First-principles data

Q: What does DFT-r2SCAN give for Zn2TeO5 [C2/c]?
A: The electronic permittivity by r2SCAN is 4.13.

Q: What does r2SCAN+rVV10 give for Ag2BeSiTe4 [I-4, No. 82]?
A: The shear modulus is 20 GPa and the Young's modulus is 52 GPa.

Task: estimate the DFT-HSE06 result for RbAuO2 [Cmcm, No. 63].
Answer: theoretical least direct gap 3.76 eV

Task: estimate the DFT-r2SCAN result for C14 zirconium dialuminide [P6_3/mmc, No. 194].
Answer: spin polarisation of the current, negative for the minority spin 0.00 %, lowest plasma frequency of any direction 1.86 eV, highest plasma frequency of any direction 2.19 eV, resistivity times mean free path 41.0 10⁻¹⁶ Ω m², resistivity times mean free path, along the best axis 37.0 10⁻¹⁶ Ω m² and resistivity times mean free path, along the worst axis 43.4 10⁻¹⁶ Ω m²

Q: What does HSE06 with spin-orbit coupling where it matters, averaged at 300 K, over all directions give for Cu2MgGeTe4 [I-42m, No. 121]?
A: The mean hole mass in HSE06 is 0.46 mₑ.

Q: What does DFT-r2SCAN give for the Sc3Si(201) surface [P4_2/n, No. 86]?
A: The surface energy is 1.40 J/m2.

Q: What does r2SCAN+U give for the Zr9VO20(201) surface [P1, No. 1]?
A: The surface energy is 1.18 J/m2.

Task: estimate the DFT-r2SCAN result for RbMgPO4 [Pnma].
Answer: volume 16.5 Å³/atom